Computed values

ZnGa$_{2}$SiN$_{4}$ (No. 82) by HSEsol → net spin moment 0.00 μB per atom
ThBe$_{2}$C$_{2}$ (No. 164) by DFT (r2SCAN) → net spin moment 0.00 μB per atom
LiRu$_{2}$Cl$_{6}$ (No. 162) by DFT (r2SCAN) → net spin moment 0.11 μB per atom
Cs$_{2}$Cd$_{3}$Te$_{4}$ (No. 72) by r2SCAN+rVV10 → net spin moment 0.00 μB per atom
Li$_{2}$Ag$_{2}$SiTe$_{4}$ (No. 121) by DFT (r2SCAN) → net spin moment 0.00 μB per atom
tellurium(IV) oxide (No. 4) by DFT (r2SCAN) → net spin moment 0.00 μB per atom
SrCaMn$_{2}$O$_{2}$S$_{2}$ (No. 156) by DFT (r2SCAN) → net spin moment 0.00 μB per atom
Li$_{2}$PtH$_{2}$ (No. 71) by DFT (r2SCAN) → net spin moment 0.00 μB per atom